| formula | space group | system | theory | remark | result |
|---|---|---|---|---|---|
| ordered K0.5Li0.5CuBr2 | I222 | - | DD-RSH-CAM | - | calculated widest gap near the Fermi level 5.285 eV; calculated gap between filled and empty levels 5.285 eV |
| Mg2Rh2Zn | P4/mbm | - | BEEF-vdW | - | calculated band gap 0.00 eV |
| TiPt7 | C2/m | point defect Zr_Ti, substitution level 1/4 | mBEEF | - | density of states within about 0.4 eV of the Fermi level 0.808 states/eV per atom |
| WMoS3Se | - | sheet | r2SCAN | doubtful | electron affinity 3.97 eV |
| Sb2Se2Te | R-3m | point defect As_Se, substitution level 1/14 | HLE17 | - | calculated widest gap near the Fermi level 0.615 eV; calculated gap between filled and empty levels 0.000 eV |
| YScGa | P4/nmm | - | HSE06 | doubtful: it includes the strain energy of another functional's geometry | formation energy -0.55 eV/atom |
| SrRhGe3 (100) surface | I4mm | 8.8 Å thick layer | HSE06 | - | density of states within about 0.2 eV of the Fermi level 0.454 states/eV per atom |
| ZnAl4As4Se (11-20) surface | R3m | 8.0 Å thick layer | LDA | - | electron affinity 4.35 eV |
| Ba2ScO4 (100) surface | I4/mmm | 10.3 Å thick layer | HSE03 | - | work function 4.94 eV |
| B20 RuGe | P213 | Se substituting for Ru, 1 in 16 | PBEsol | doubtful: the moment doesn't fit the electron count, so bands are partly filled on this k-mesh | net spin moment of the cell 1.452 μB; largest spin moment on one atom 0.138 μB |
| LuPd2Au2 | C2/m | - | r2SCAN | - | mean distance from Pd to its 12 nearest neighbours 2.913 Å; mean distance from Au to its 12 nearest neighbours 2.919 Å |
| BaVNiAs2 (100) surface | I-4m2 | 7.9 Å thick layer | PBEsol | - | net magnetic moment 0.20 μB/atom |
| Y4SiPSe2 | P2/m | - | r2SCAN | - | bulk modulus 79 GPa |
| TiMn2Al | P4/mmm | point defect Ti_Al×, 32-atom supercell, referenced to the pure elements | PBEsol | - | formation energy 0.38 eV |
| ZrTa2C (100) surface | Cmmm | 9.6 Å thick layer | r2SCAN | - | calculated band gap 0.00 eV |
| ordered Ta0.5Nb0.5WSe4 | P3m1 | point defect Mo_W (site 2 of 2), substitution level 1/8 | optPBE-vdW | doubtful: it includes the strain energy of another functional's geometry | substitution energy -0.42 eV |
| CaMg6Y | P-6m2 | - | r2SCAN+SOC | - | density of states within about 0.4 eV of the Fermi level 0.645 states/eV per atom |
| SrCa3Zn (010) surface | Cm | 8.2 Å thick layer | HSE06 | - | work function 2.73 eV |
| InBi (101) surface | P4/nmm | 13.8 Å thick layer | HSE12+SOC | doubtful | density of states within about 0.2 eV of the Fermi level 0.236 states/eV per atom |
| YCo2Ge2 | P4/nmm | - | r2SCAN | - | lattice constant a 4.004 Å; lattice constant c 9.639 Å; density 7.564 g/cm³; mean distance to the nearest neighbour 2.485 Å; shortest distance between two atoms 2.326 Å |
| Ti2Pd3Au4 | C2/m | - | PBEsol | - | density of states within about 0.4 eV of the Fermi level 0.499 states/eV per atom |
| Ta2NbN3 | Amm2 | - | PBEsol | - | density of states within about 0.4 eV of the Fermi level 0.116 states/eV per atom |
| Sc4AgAuHgAl | C2/m | - | PET-MAD-S 1.6 (machine-learned potential) | - | bulk modulus 83 GPa |
| Hf4ZnInC2 | P-6m2 | - | r2SCAN | - | lattice constant a 3.287 Å; lattice constant c 14.49 Å |
| ordered Ga0.5Al1.5NP (010) surface | Cm | 3.5 Å thick layer | LDA | doubtful: it includes the strain energy of another functional's geometry | surface energy 0.65 J/m2 |
| ordered In0.4Al0.6P0.6As0.4 (100) surface | Imm2 | 8.1 Å thick layer | LDA | - | electron affinity 4.27 eV |
| Sc3NiAu2 | P-3m1 | (10-10) surface, 12.1 Å film | r2SCAN | - | density of states within about 0.2 eV of the Fermi level 0.700 states/eV per atom |
| K2SCl4Br2 (101) surface | I4/m | 17.0 Å thick layer | HSE06 | - | mean distance to the nearest neighbour 2.548 Å; distance between the film's outermost nuclei 14.68 Å; shortest distance between two atoms 2.249 Å |
| Zr4AsSe3S2 | C2/m | - | optB86b-vdW | - | density of states within about 0.4 eV of the Fermi level 0.407 states/eV per atom |
| BaAu2SnSb | I-4m2 | - | r2SCAN | - | formation energy -0.60 eV/atom |
| TiTa2Nb2 | C2/m | (100) surface, 13.4 Å film | PBEsol | - | surface energy 2.87 J/m2 |
| Zn3SSe2 | P3m1 | point defect H_i×, cell size N_atoms = 36 | r2SCAN | - | largest shift of a host atom 0.528 Å |